Calculated properties

| crystal | symmetry | functional | remark | result |
|---|---|---|---|---|
| Eu3GaO | Pm-3m, No. 221 | r2SCAN+rVV10 | - | largest spin moment on one atom 6.533 μB |
| ordered Lu2In2Al0.5Ga0.5N5 | Pm, No. 6 | PET-MAD-S 1.6 (machine-learned potential) | without LO-TO splitting | highest zone-center phonon frequency 622 cm-1 |